{"formula": "Cu2AgAuGa4O8", "sg": "C2/m, monoclinic", "xc": "GGA-PBEsol", "remark": "doubtful", "total (electronic + ionic) dielectric constant": 11.8}
{"formula": "AsSeCl", "sg": "P63mc, hexagonal", "xc": "DFT-LDA", "remark": "doubtful", "total (electronic + ionic) dielectric constant": 33.3}
{"formula": "Li2TlAsSeS3", "sg": "Cm, monoclinic", "xc": "GGA-PBEsol", "remark": "doubtful", "total (electronic + ionic) dielectric constant": 13.6}
{"formula": "Cd2Zn2S3Se", "sg": "Cm, monoclinic", "xc": "GGA-PBEsol", "remark": "doubtful", "total (electronic + ionic) dielectric constant": 9.7}
{"formula": "Be3ZnTe2S2", "sg": "Cmm2, orthorhombic", "xc": "GGA-PBEsol", "remark": "doubtful", "total (electronic + ionic) dielectric constant": 9.2}
{"formula": "In2HfSiO7", "sg": "Cm", "xc": "GGA-PBEsol", "total (electronic + ionic) dielectric constant": 10.6}
{"formula": "Sn2GeSi3N8", "sg": "Cc, monoclinic", "xc": "GGA-PBEsol", "total (electronic + ionic) dielectric constant": 11.0}
{"formula": "MgZn2HgTe4", "sg": "I-4, tetragonal", "xc": "GGA-PBEsol", "remark": "doubtful", "total (electronic + ionic) dielectric constant": 12.7}
{"formula": "SrCaU2O8", "sg": "P2/m", "xc": "r²SCAN", "total (electronic + ionic) dielectric constant": 19.1}
{"formula": "BaSe2S", "sg": "P-421m, tetragonal", "xc": "GGA-PBEsol", "remark": "doubtful", "total (electronic + ionic) dielectric constant": 14.4}
{"formula": "BaSr3Sb2O", "sg": "I4mm, tetragonal", "xc": "GGA-PBEsol", "remark": "doubtful: two programs disagree under PBEsol", "total (electronic + ionic) dielectric constant": 20.4}
{"formula": "SrV2O6", "sg": "C2/m, monoclinic", "xc": "GGA-PBEsol", "total (electronic + ionic) dielectric constant": 25.4}
{"formula": "Sr4CaBi2O2", "sg": "P4/mmm, tetragonal", "xc": "GGA-PBEsol", "remark": "doubtful", "total (electronic + ionic) dielectric constant": 27.6}
{"formula": "α-LiGaO2", "sg": "R-3m", "xc": "GGA-PBEsol", "total (electronic + ionic) dielectric constant": 16.0, "experimental value": "LiGaO2 (Pna21): static permittivity 8.5 (for longitudinal-wave transducer element)"}
{"formula": "Li2SrCaMg2Si2N6", "sg": "C2, monoclinic", "xc": "GGA-PBEsol", "total (electronic + ionic) dielectric constant": 14.1}
{"formula": "MgHgPbSiP4", "sg": "I-4, tetragonal", "xc": "GGA-PBEsol", "remark": "doubtful", "total (electronic + ionic) dielectric constant": 18.6}
{"formula": "ScGaIn2N4", "sg": "Pm, monoclinic", "xc": "GGA-PBEsol", "remark": "doubtful", "total (electronic + ionic) dielectric constant": 12.6}
{"formula": "Cs3RbPd2H4", "sg": "Amm2", "xc": "GGA-PBEsol", "remark": "doubtful", "total (electronic + ionic) dielectric constant": 10.8}
{"formula": "Na4BrCl3", "sg": "Pm-3m, cubic", "xc": "GGA-PBEsol", "total (electronic + ionic) dielectric constant": 6.5}
{"formula": "SnPbHgO2Cl2", "sg": "Cm", "xc": "GGA-PBEsol", "total (electronic + ionic) dielectric constant": 26.9}
{"formula": "LiMgH3", "sg": "R-3, rhombohedral", "xc": "GGA-PBEsol", "total (electronic + ionic) dielectric constant": 10.3}
{"formula": "Rb4SeTe", "sg": "R-3m, rhombohedral", "xc": "GGA-PBEsol", "total (electronic + ionic) dielectric constant": 6.2}
{"formula": "HgZn2CdS4", "sg": "Pm, monoclinic", "xc": "GGA-PBEsol", "remark": "doubtful", "total (electronic + ionic) dielectric constant": 12.0}
{"formula": "B3PAsSb", "sg": "Cm", "xc": "GGA-PBEsol", "remark": "doubtful", "total (electronic + ionic) dielectric constant": 10.9}
{"formula": "NaAlSe2", "sg": "I-42d", "xc": "GGA-PBEsol", "total (electronic + ionic) dielectric constant": 8.5}
{"formula": "Cs2KRbCa4Bi4", "sg": "I4mm", "xc": "GGA-PBEsol", "remark": "doubtful", "total (electronic + ionic) dielectric constant": 12.8}
{"formula": "ScGaO3", "sg": "R-3, rhombohedral", "xc": "GGA-PBEsol", "total (electronic + ionic) dielectric constant": 16.2}
{"formula": "SrTeO4", "sg": "C2/c, monoclinic", "xc": "N12", "total (electronic + ionic) dielectric constant": 11.2}
{"formula": "Mg3CdZn4O8", "sg": "C2, monoclinic", "xc": "r²SCAN+D3(BJ)-ATM", "total (electronic + ionic) dielectric constant": 7.5}
{"formula": "Mg2ZnAl3Sb3Te3", "sg": "Cm, monoclinic", "xc": "GGA-PBEsol", "total (electronic + ionic) dielectric constant": 11.3}
{"formula": "Ca3PBr3", "sg": "Pm-3m, cubic", "xc": "GGA-PBEsol", "total (electronic + ionic) dielectric constant": 11.4}
{"formula": "CaMg2S3", "sg": "P-3m1", "xc": "N12", "total (electronic + ionic) dielectric constant": 14.9}